Calculated properties

According to GGA-PBEsol, an indium dopant on a barium site in Ba$_{2}$GaTaO$_{6}$ (barium gallium tantalum oxide) (Fm$\bar{3}$m) (substituted fraction x = 1/8) has a net spin magnetic moment per cell of 0.999 μB and a largest atomic spin magnetic moment of 0.427 μB.
At the HSE level, GeBiSbTe4 (R3m, #160) (remark: doubtful: the step to a band edge, which was taken from another method's bands, may not hold here) shows a theoretical min. direct gap of 0.374 eV. When GeBiSbTe4 (trigonal, R-3m) is measured, the band gap is 0.2 eV.
According to PET-OMAD-S (machine-learned potential), ZrTi2O (Cmmm) has a volume of 14 Å³/atom.
At the GGA-PBE level, the (001) surface of YNbO4 (P2/c) (10.5 Å film) shows a valence band maximum below the vacuum level of 7.0 eV.
At the LDA level, the (110) chalcopyrite LGSe surface (10.4 Å slab) shows a CBM depth below vacuum of 4.0 eV.
According to PBE+D4, a neutral selenium vacancy in orthorhombic silicon diselenide (Si-rich environment, 36 atoms per supercell) (remark: doubtful: it includes the strain energy of another functional's geometry) has an E$_{form}$ of 1.6 eV.
According to r²SCAN, an yttrium dopant on a hafnium site (site 2 of 2) in Hf$_{3}$ZrO$_{8}$ (hafnium zirconium oxide) (Pmm2) (substituted fraction x = 1/6) has a theoretical largest gap near E$_{F}$ of 4.917 eV and a theoretical E$_{LUMO}$ − E$_{HOMO}$ of 0.000 eV.
At the SevenNet-0 (machine-learned potential) level, Al$_{5}$P$_{2}$As$_{3}$ (R3m) shows a lowest Γ-point phonon frequency excluding acoustic modes (imaginary reported as negative) of 56.85 cm-1.